Calculated properties

alpha-alumina, Ga$_{Al}$–Ga$_{Al}$, charge -1, spin 1/2, about C1 symmetry, nucleus: O with 2 Al at 1.79 to 1.86 Å and 2 Ga at 1.99 to 2.00 Å, 2.0 Å from the atom with the most spin | HSE06 (remark: this charge is never the stable one; the sign means little, as η is near 1) | quadrupole coupling eQVzz/h of ¹⁷O: -1.94 MHz | field-gradient asymmetry η: 1